amorphous InGaZnO4 (cooled at 270 K/ps), Ga atom (neighbours O at 1.86, 1.90, 1.95 and 1.99 Å; H at 1.72 Å; nearest metal Ga at 3.00 Å; 1.72 Å from the defect) at an O vacancy holding two H (charge +2; as one H on metal and a hydroxyl; the missing O was bonded to 2 In and 2 Ga; nearest metals Ga at 1.8 Å, In at 2.0 Å, Ga at 2.4 Å, In at 2.6 Å and In at 3.7 Å)
functional: DFT-r2SCAN
remark: such values missed their lab check; a learned potential made the glass
⁷¹Ga C_Q: 15.3 MHz
EFG asymmetry parameter η: 0.57